Simulation summary

compound  space group  method  elastic constant C33 [GPa]  elastic constant C44 [GPa]  Poisson's ratio (Hill average)  longitudinal speed of sound in a polycrystal [km/s]  transverse speed of sound in a polycrystal [km/s]  elastic Debye temperature [K]
Cr3Si4  I4/mmm  PBEsol  441.9  215.0  0.201  8.894  5.443  791.3